[HISS] 4H-silicon carbide, interstitial Ti (Ti(i)), overall spin moment 1 μB when the defect charge is +3, 2 μB when it is +2 (remark: such values missed their lab check): vertical emission energy if radiative (electron capture at charge +3) = 2.28 eV, vertical photoionization energy (electron release from charge +2) = 3.20 eV, vertical emission energy if radiative (hole capture at charge +2) = 0.48 eV, vertical photoionization energy (hole release from charge +3) = 1.40 eV
[DFT-r2SCAN] monoclinic hafnium oxide in P21/c, As substituting for Hf (AsHf), overall spin moment 1 μB when the defect charge is -2, 0 μB when it is -3 (remark: one charge is never the lowest (negative U); the same atoms are lower as another defect; the host also self-traps holes; such energies were too low in their lab check): vertical emission energy if radiative (hole capture at charge -3) = 3.13 eV
[HISS] diamond cubic Si in Fd-3m, interstitial H, net spin 0 μB at charge +1 and 1 μB at charge 0 (remark: one charge is never the lowest (negative U); such values missed their lab check): vertical emission energy if radiative (electron capture at charge +1) = 0.16 eV, vertical photoionization energy (electron release from charge 0) = 0.27 eV, vertical emission energy if radiative (hole capture at charge 0) = 1.16 eV, vertical photoionization energy (hole release from charge +1) = 1.27 eV
[DD-r2SCAN] wurtzite AlN in P63mc, C on N's site, net spin 2 μB at charge +1 and 1 μB at charge 0 (remark: such values missed their lab check): vertical emission energy if radiative (electron capture at charge +1) = 4.56 eV, vertical photoionization energy (electron release from charge 0) = 6.25 eV, vertical emission energy if radiative (hole capture at charge 0) = 0.40 eV, vertical photoionization energy (hole release from charge +1) = 2.09 eV
[DD-r2SCAN] HfZrO4 (HZO) in Pc, Pt substituting for Hf (PtHf), overall spin moment 1 μB when the defect charge is -5, 0 μB when it is -6 (remark: it has rearranged away from the named sites; one charge is never the lowest (negative U); an unsure charge correction; such values missed their lab check): vertical emission energy if radiative (electron capture at charge -5) = 0.61 eV, vertical photoionization energy (electron release from charge -6) = 2.78 eV
[DFT-HSE06] alpha-quartz silica, P–vacancy complex (PSi–VO), net spin moment: 1 μB for charge 0, 0 μB for charge -1, metastable defect configuration for charge -1 (remark: such energies were too low in their lab check): vertical emission energy if radiative (electron capture at charge 0) = 0.18 eV, vertical photoionization energy (electron release from charge -1) = 3.08 eV, vertical emission energy if radiative (hole capture at charge -1) = 4.74 eV, vertical photoionization energy (hole release from charge 0) = 7.64 eV
[DD-r2SCAN] zinc-blende SiGe in F-43m, N on Si's site, an ordered alloy, net spin 1 μB at charge 0 and 0 μB at charge -1, in a metastable form at charge -1 (remark: the same atoms are lower as another defect; such values missed their lab check): vertical emission energy if radiative (electron capture at charge 0) = 0.25 eV, vertical photoionization energy (electron release from charge -1) = 0.32 eV, vertical emission energy if radiative (hole capture at charge -1) = 0.78 eV, vertical photoionization energy (hole release from charge 0) = 0.85 eV
[DFT-HSE06] wurtzite GaN in P63mc, Pt on Ga's site, net spin 3 μB at charge 0 and 2 μB at charge -1 (remark: such energies were too low in their lab check): vertical emission energy if radiative (electron capture at charge 0) = 0.30 eV, vertical photoionization energy (electron release from charge -1) = 1.48 eV, vertical emission energy if radiative (hole capture at charge -1) = 1.73 eV, vertical photoionization energy (hole release from charge 0) = 2.91 eV
[DD-r2SCAN] baddeleyite (zirconia), Si substituting for Zr (SiZr), net spin moment: 0 μB for charge 0, 1 μB for charge -1, metastable defect configuration for charge -1 (remark: the host also self-traps holes; such values missed their lab check): vertical emission energy if radiative (hole capture at charge -1) = 4.64 eV
[DFT-r2SCAN] β-silicon nitride in P63/m, nitrogen–silicon divacancy (VN–VSi), on N bonded to 3 Si at 1.73 Å on average, magnetization 1 μB per cell at charge -2 and 0 μB per cell at charge -3 (remark: one charge is never the lowest (negative U); such energies were too low in their lab check): vertical emission energy if radiative (electron capture at charge -2) = 2.41 eV, vertical photoionization energy (electron release from charge -3) = 3.60 eV, vertical emission energy if radiative (hole capture at charge -3) = 1.39 eV, vertical photoionization energy (hole release from charge -2) = 2.58 eV
[HISS] α-alumina in R-3c, interstitial Co (Co(i)), overall spin moment 3 μB when the defect charge is +2, 2 μB when it is +1 (remark: such values missed their lab check): vertical emission energy if radiative (electron capture at charge +2) = 3.90 eV, vertical photoionization energy (electron release from charge +1) = 6.54 eV, vertical emission energy if radiative (hole capture at charge +1) = 2.90 eV, vertical photoionization energy (hole release from charge +2) = 5.54 eV
[DD-r2SCAN] diamond-cubic Ge in Fd-3m, interstitial Ti, net spin 2 μB at charge +2 and 3 μB at charge +1 (remark: such values missed their lab check): vertical emission energy if radiative (electron capture at charge +2) = 0.59 eV, vertical photoionization energy (hole release from charge +2) = 0.11 eV
[HISS] monoclinic gallium oxide, Cu substituting for Ga (CuGa), on Ga bonded to 6 O at 2.00 Å on average, magnetization 2 μB per cell at charge 0 and 1 μB per cell at charge -1 (remark: such values missed their lab check): vertical emission energy if radiative (electron capture at charge 0) = 1.98 eV, vertical photoionization energy (electron release from charge -1) = 4.15 eV
[DD-r2SCAN] zinc-blende gallium phosphide in F-43m, Au substituting for Ga (AuGa), overall spin moment 3 μB when the defect charge is +1, 2 μB when it is 0 (remark: the spin is unsure; such values missed their lab check): vertical emission energy if radiative (electron capture at charge +1) = 2.07 eV, vertical photoionization energy (hole release from charge +1) = 0.29 eV
[HISS] hexagonal La2O3 in P-3m1, interstitial H, net spin 1 μB at charge 0 and 0 μB at charge -1, in a metastable form at charge 0 (remark: one charge is never the lowest (negative U); the host also self-traps holes; such values missed their lab check): vertical emission energy if radiative (hole capture at charge -1) = 0.92 eV, vertical photoionization energy (hole release from charge 0) = 3.62 eV